Computed values

With r²SCAN, we obtain for missing O atom near the interface of amorphous La2O3 with amorphous SiO2 (2.2 Å deep in the a-La2O3 layer measured from interface 2, bonded to 4 La) (remark: one site in one model; the glass itself may hold the carrier; a nearby site is lower; a lower state of another sort isn't counted; the same calculation in HSE06 missed its lab check) an E(+1/0) − EV, with EV of amorphous La2O3 of 3.17 eV.